First-principles data

a solute Mg atom at the [11̄0] symmetric tilt CSL boundary Σ27(115) in fcc Cu (1.00 nm² per solute atom) was studied in r²SCAN (remark: this method missed its lab check), where its segregation energy from a substitutional site in bulk Cu (negative if bound) (most stable site) equals -0.51 eV.